Computed values

## bare C54-TiSi2(001) surface relative to amorphous SiO2 (OH density 4.1 nm⁻²), initial uptake of HfCl4 after the inhibitor acetylacetone (enol) (100 Pa; a full layer wherever it stays), 10 Pa precursor partial pressure
transition-state theory on r²SCAN+rVV10 (no better than guessing on published processes) results
remark: this method missed its lab check on sticking probabilities; first steps on ideal surfaces, not a film's selectivity; one patch of a glass that a learned potential made; the limits are for a further step that takes 1 s or no time; the slab has a lower form; this approach missed its lab check on selectivity; uptake on TiSi2(001) may be too high
lower bound on log10 of the TiSi2(001):SiO2 uptake-rate ratio at 150 °C: -18.6
lower bound on log10 of the TiSi2(001):SiO2 uptake-rate ratio at 250 °C: -18.4
lower bound on log10 of the TiSi2(001):SiO2 uptake-rate ratio at 350 °C: -18.3
upper-bound log10 uptake-rate ratio TiSi2(001)/SiO2 at 150 °C: -10.5
upper-bound log10 uptake-rate ratio TiSi2(001)/SiO2 at 250 °C: -9.4
upper-bound log10 uptake-rate ratio TiSi2(001)/SiO2 at 350 °C: -8.5